Calculated properties

Crystal	Case	Method	Remark	Result
gas-phase reaction Mg(hmds)2 → Mg(hmds) + hmds	hmds: bis(trimethylsilyl)amido	a collision-limit estimate on PBE0-D3(BJ)	not checked against measurements	log10 of an upper bound on the high-pressure rate constant in s⁻¹ (200 °C) -24.1; log10 of an upper bound on the high-pressure rate constant in s⁻¹ (300 °C) -16.3; log10 of an upper bound on the high-pressure rate constant in s⁻¹ (400 °C) -10.8
gas-phase reaction [IrCl(PF3)2]2 → 2 IrCl(PF3)2	-	a collision-limit estimate on ωB97M-V//PBE0-D3(BJ)	not checked against measurements	log10 of an upper bound on the high-pressure rate constant in s⁻¹ (200 °C) -6.6; log10 of an upper bound on the high-pressure rate constant in s⁻¹ (300 °C) -2.0; log10 of an upper bound on the high-pressure rate constant in s⁻¹ (400 °C) 1.2
the gas-phase reaction Ru(CO)4(PH3) → Ru(CO)3(PH3) + CO	-	a collision-limit estimate on r²SCAN-D4//PBE0-D3(BJ)	not checked against measurements	log10 of an upper bound on the high-pressure rate constant in s⁻¹ (200 °C) 1.8
gas-phase reaction [Zn(OMe)2]2 → 2 Zn(OMe)2	-	a collision-limit estimate on ωB97M-V//PBE0-D3(BJ)	not checked against measurements	log10 of an upper bound on the high-pressure rate constant in s⁻¹ (200 °C) 0.1; log10 of an upper bound on the high-pressure rate constant in s⁻¹ (300 °C) 3.4; log10 of an upper bound on the high-pressure rate constant in s⁻¹ (400 °C) 5.7
gas-phase reaction SnCl(NMe2)3 → SnCl(NMe2)2 + NMe2	-	a collision-limit estimate on CCSD(T)//PBE0-D3(BJ)	not checked against measurements; the program warned about an electronic state	log10 of an upper bound on the high-pressure rate constant in s⁻¹ (200 °C) -5.6; log10 of an upper bound on the high-pressure rate constant in s⁻¹ (300 °C) -1.0; log10 of an upper bound on the high-pressure rate constant in s⁻¹ (400 °C) 2.3
gas-phase reaction Rh(Me-amd)(C2H4)2 → Rh(Me-amd)(C2H4) + C2H4	Me-amd: N,N'-dimethylacetamidinato	a collision-limit estimate on ωB97M-V//PBE0-D3(BJ)	not checked against measurements	log10 of an upper bound on the high-pressure rate constant in s⁻¹ (200 °C) 2.6
gas-phase reaction Al(SiH3)Cl2 → AlCl2 + SiH3	-	a collision-limit estimate on r²SCAN-D4//PBE0-D3(BJ)	not checked against measurements	log10 of an upper bound on the high-pressure rate constant in s⁻¹ (200 °C) -12.1; log10 of an upper bound on the high-pressure rate constant in s⁻¹ (300 °C) -6.9; log10 of an upper bound on the high-pressure rate constant in s⁻¹ (400 °C) -3.3
gas-phase reaction VCl3(OiPr) → VCl3 + OiPr	-	a collision-limit estimate on CCSD(T)//PBE0-D3(BJ)	not checked against measurements; the program warned about an electronic state	log10 of an upper bound on the high-pressure rate constant in s⁻¹ (200 °C) -19.1; log10 of an upper bound on the high-pressure rate constant in s⁻¹ (300 °C) -12.4; log10 of an upper bound on the high-pressure rate constant in s⁻¹ (400 °C) -7.6
gas-phase reaction Ti(NMe2)(OMe)3 → Ti(OMe)3 + NMe2	-	a collision-limit estimate on ωB97M(2)//PBE0-D3(BJ)	not checked against measurements	log10 of an upper bound on the high-pressure rate constant in s⁻¹ (200 °C) -12.7; log10 of an upper bound on the high-pressure rate constant in s⁻¹ (300 °C) -6.9; log10 of an upper bound on the high-pressure rate constant in s⁻¹ (400 °C) -2.9
gas-phase reaction LaCp2H → LaCp2 + H	-	a collision-limit estimate on CCSD(T)//PBE0-D3(BJ)	not checked against measurements; a large T1 diagnostic	log10 of an upper bound on the high-pressure rate constant in s⁻¹ (200 °C) -15.8; log10 of an upper bound on the high-pressure rate constant in s⁻¹ (300 °C) -10.1; log10 of an upper bound on the high-pressure rate constant in s⁻¹ (400 °C) -6.1
gas-phase reaction W(CO)5(NCMe) → W(CO)4(NCMe) + CO	NCMe: acetonitrile	a collision-limit estimate on ωB97M-V//PBE0-D3(BJ)	not checked against measurements	log10 of an upper bound on the high-pressure rate constant in s⁻¹ (200 °C) -0.1; log10 of an upper bound on the high-pressure rate constant in s⁻¹ (300 °C) 3.1; log10 of an upper bound on the high-pressure rate constant in s⁻¹ (400 °C) 5.4
gas-phase reaction AlCp3 → AlCp2 + Cp	-	a collision-limit estimate on PBE0-D3(BJ)	not checked against measurements	log10 of an upper bound on the high-pressure rate constant in s⁻¹ (200 °C) -8.2; log10 of an upper bound on the high-pressure rate constant in s⁻¹ (300 °C) -3.2; log10 of an upper bound on the high-pressure rate constant in s⁻¹ (400 °C) 0.3
the gas-phase reaction Cu(triaz) → Cu + triaz	triaz: 1,3-diisopropyltriazenido	a collision-limit estimate on CCSD(T)//PBE0-D3(BJ)	not checked against measurements; the program warned about an electronic state	log10 of an upper bound on the high-pressure rate constant in s⁻¹ (200 °C) -14.8; log10 of an upper bound on the high-pressure rate constant in s⁻¹ (300 °C) -9.2; log10 of an upper bound on the high-pressure rate constant in s⁻¹ (400 °C) -5.3
the gas-phase reaction WCl5(NCMe) → WCl5 + MeCN	NCMe: acetonitrile	a collision-limit estimate on CCSD(T)//PBE0-D3(BJ)	not checked against measurements; spin-orbit coupling is treated only roughly	log10 of an upper bound on the high-pressure rate constant in s⁻¹ (200 °C) 9.2; log10 of an upper bound on the high-pressure rate constant in s⁻¹ (300 °C) 10.6; log10 of an upper bound on the high-pressure rate constant in s⁻¹ (400 °C) 11.6
the gas-phase reaction Zr(iBu)(OMe)3 → Zr(OMe)3 + iBu	-	a collision-limit estimate on ωB97M-V//PBE0-D3(BJ)	not checked against measurements	log10 of an upper bound on the high-pressure rate constant in s⁻¹ (400 °C) -2.1
gas-phase reaction Cu(C5Me5) → Cu + C5Me5	-	a collision-limit estimate on CCSD(T)//PBE0-D3(BJ)	not checked against measurements; the program warned about an electronic state	log10 of an upper bound on the high-pressure rate constant in s⁻¹ (200 °C) -7.9; log10 of an upper bound on the high-pressure rate constant in s⁻¹ (300 °C) -3.6; log10 of an upper bound on the high-pressure rate constant in s⁻¹ (400 °C) -0.6